{"compound": "NiRh2Sc3Sn3", "space_group": "P-62m", "method": "r2SCAN meta-GGA", "remark": "metallic, and in good metals electrons carry most of the heat", "Pugh ratio (K/G)": 2.12, "longitudinal acoustic velocity [km/s]": 5.16, "shear-wave speed c_s [km/s]": 2.78, "average elastic wave velocity v_m [km/s]": 3.10, "Debye temperature (Θ_D) [K]": 351, "theoretical minimum κ_L [W/(m K)]": 0.86}
{"compound": "BaCa2LaRu", "space_group": "P4/mmm", "method": "r2SCAN meta-GGA", "width of the energy range where the principal components of Re ε differ in sign [eV]": 0.00, "mean ε2 over 800–2500 nm (interband only, no Drude term)": 28}
{"compound": "CO3Sr", "space_group": "C2/m", "method": "r2SCAN meta-GGA", "C 2p orbital occupancy per atom": 1.4, "occupied C 2p band centre relative to the VBM [eV]": -5.97, "O 2p orbital occupancy per atom": 4.9, "occupied O 2p band centre relative to the VBM [eV]": -3.10}
{"compound": "As2BaCuO7", "space_group": "P21/c", "method": "HSE06 hybrid DFT", "computed minimum direct energy gap [eV]": 4.38}
{"compound": "N3SnTh3", "space_group": "C2/m", "method": "r2SCAN meta-GGA", "Sn-site V_zz [×10²¹ V/m²]": -22.3, "asymmetry parameter of the electric field gradient at Sn": 0.48}
{"compound": "K2OSe2Ti", "space_group": "C2/m", "method": "r²SCAN+rVV10 shifted to the HSE06 gap", "E_onset (direct absorption, α = 1/μm) [eV]": 3.09, "computed E_onset − E_g [eV]": 0.09, "E_onset (direct absorption, α = 10/μm) [eV]": 3.34, "optical absorption coefficient for vertical transitions at a wavelength of 589 nm [per μm]": 0.00, "ideal solar cell efficiency for a 0.5 μm thick absorber with direct absorption only [%]": 3.5}
{"compound": "CaCu6In6", "space_group": "Immm", "method": "r2SCAN meta-GGA", "L*": 86, "CIELAB a*": -1, "colour coordinate b*": 1, "CIELAB chroma C*": 2}
{"compound": "LuTe3", "space_group": "Cmcm", "method": "r²SCAN+rVV10", "interband ε_2 at 3 eV": 6.7, "interband ε_2 at 5 eV": 12}
{"compound": "C11H13BrO3", "space_group": "C2", "method": "r²SCAN+rVV10", "hull distance [meV atom⁻¹]": 188, "cohesive energy [eV/atom]": 4.74, "volumetric mass density [g/cc]": 1.66}
{"compound": "Cr2MnZn", "space_group": "P4mm", "method": "r2SCAN meta-GGA", "Mn-site V_zz [×10²¹ V/m²]": -2.22, "asymmetry parameter of the electric field gradient at Mn": 0.00, "modulus of the manganese nuclear quadrupole coupling e²Qq/h [MHz]": 17.7, "Mn NQR frequency ν_NQR (highest line) [MHz]": 5.32, "Zn-site V_zz [×10²¹ V/m²]": -2.58, "asymmetry parameter of the electric field gradient at Zn": 0.00}
{"compound": "In4Mg3Sr2", "space_group": "Cmce", "method": "r2SCAN meta-GGA", "D(E_F) [per eV per atom]": 0.52}
{"compound": "I4InTi", "space_group": "C2/m", "method": "r²SCAN+U+rVV10", "absolute local spin moment on Ti including SOC [μ_B]": 1.01}